DFT results

Formula; Symmetry; System; Functional; Remark; Result
YPt5Pd2; #55; -; vdW-DF-cx; -; density of states within about 0.4 eV of the Fermi energy 1.074 states/eV per atom
Cu2InSe2S; Cc; -; PBEsol; -; density of states within about 0.4 eV of the Fermi energy 0.458 states/eV per atom
LaIrSbO6; P312; N substituting for O, 1 in 18; SCAN+rVV10; -; "density of states within about 0.4 eV of the Fermi energy 0.206 states/eV per atom; spin polarization near E_F -36.64 %; total magnetization of the cell 2 Bohr magnetons; maximum atom-resolved spin moment 0.645 Bohr magnetons"
W6PdIr; Pm-3; -; r2SCAN; -; "density of states within about 0.4 eV of the Fermi energy 0.922 states/eV per atom; G_H 84.15 GPa; Hill-averaged Young's modulus 231.7 GPa; ΔH_mix relative to W3Ir (Pm-3n) and W3Pd (Pm-3n) 5.815 meV/atom; Poisson's ratio (Voigt–Reuss–Hill average) 0.377; polycrystalline longitudinal elastic wave velocity v_l 4.785 km s⁻¹"
ScRhGe; #62; Sc-site Hf, 1 out of 8; r2SCAN+SOC; -; density of states within about 0.4 eV of the Fermi energy 0.438 states/eV per atom
Hf3CuGa3; #12; Hf-site Zr (9-fold site), 1 out of 18; PBEsol; -; density of states within about 0.4 eV of the Fermi energy 0.571 states/eV per atom
Ca6Ir6Al2Ga; #71; -; vdW-DF-C09; -; density of states within about 0.4 eV of the Fermi energy 0.486 states/eV per atom
V2Cr3; #139; neutral vanadium-on-Cr antisite (14-fold site), 25-atom supercell; optB88-vdW; -; density of states within about 0.4 eV of the Fermi energy 0.867 states/eV per atom
Ti2PdIn; #123; neutral interstitial C atom, 32-atom supercell; PBEsol; doubtful: the average over energy may be far from the value at the Fermi level itself, and can even change the other way; density of states within about 0.4 eV of the Fermi energy 1.082 states/eV per atom
Hf5MoSi4; #83; -; mBEEF; -; density of states within about 0.4 eV of the Fermi energy 0.439 states/eV per atom
MgAl23N16As8; #156; -; PBEsol+D3(BJ); -; density of states within about 0.4 eV of the Fermi energy 0.092 states/eV per atom
Hf5Nb3CN7; Pm; neutral Nb vacancy (site 3 of 3), 32-atom cell; r2SCAN+SOC; -; density of states within about 0.4 eV of the Fermi energy 0.276 states/eV per atom
Hf4Zr3C7; #160; -; MGGAC; -; density of states within about 0.4 eV of the Fermi energy 0.121 states/eV per atom
V5MoFe2; I4/mmm; -; PBEsol; -; "density of states within about 0.4 eV of the Fermi energy 0.810 states/eV per atom; G_H 101.0 GPa; Hill-averaged Young's modulus 265.7 GPa; elastic stiffness c11 448.6 GPa; elastic stiffness c12 131.5 GPa; elastic stiffness c13 139.4 GPa"
Sc3SiSe2; #15; neutral interstitial H atom, 36-atom supercell; HSEsol; -; density of states within about 0.4 eV of the Fermi energy 0.264 states/eV per atom
D024 TiPd3; -; Ti-site Ru (site 1 of 2), 1 out of 12; r2SCAN; -; "density of states within about 0.4 eV of the Fermi energy 0.385 states/eV per atom; spin polarization near E_F 2.33 %; total magnetization of the cell 4.171 Bohr magnetons; maximum atom-resolved spin moment 2.489 Bohr magnetons"
Au2CuZn4; #166; neutral Cu-on-Zn antisite (13-fold site), 28-atom supercell; LDA; doubtful; density of states within about 0.4 eV of the Fermi energy 0.240 states/eV per atom
Pt3CuAl6; #156; neutral Cu-on-Al antisite (site 5 of 6), 40-atom supercell; r2SCAN-L; -; density of states within about 0.4 eV of the Fermi energy 0.206 states/eV per atom
Ta4Pb4SeS7; #8; -; PBEsol; -; "density of states within about 0.4 eV of the Fermi energy 0.340 states/eV per atom; ΔH_mix relative to TaPbSe2 (P63/mmc) and TaPbS2 (P63/mmc) 1.763 meV/atom"
In7N2P2Sb3; #160; neutral In vacancy (site 5 of 7), 42-atom supercell; r2SCAN+SOC; -; density of states within about 0.4 eV of the Fermi energy 0.242 states/eV per atom
NiAgS4; P2/c; neutral S-on-Ni antisite, 24-atom cell; HISS; -; density of states within about 0.4 eV of the Fermi energy 0.355 states/eV per atom
iron(II,III) oxide; #141; O-site As, 1 out of 16; TM; -; "density of states within about 0.4 eV of the Fermi energy 0.673 states/eV per atom; spin polarization near E_F -48.58 %; total magnetization of the cell 50.92 Bohr magnetons; maximum atom-resolved spin moment 3.944 Bohr magnetons"
Pd3Se8; #148; Pd-site Fe, 1 out of 9; vdW-DF2; -; density of states within about 0.4 eV of the Fermi energy 0.533 states/eV per atom
ZrAg5; #123; -; rMS-RPBEl; -; density of states within about 0.4 eV of the Fermi energy 0.488 states/eV per atom